Task: estimate the r2SCAN+rVV10 result for one Cr atom on free-standing monolayer 1H-MoSe2 with two neighbouring empty Se columns (at the transition state for passing through).
Answer: deformation energy of the sheet 0.56 eV